1. YTiN2 (P4/mmm): GGA-PBEsol (remark: doubtful: the cell and its end members may not have kept one structure) ΔH$_{mix}$ relative to YN (Fm-3m) and TiN (Fm-3m) 266.9 meV per atom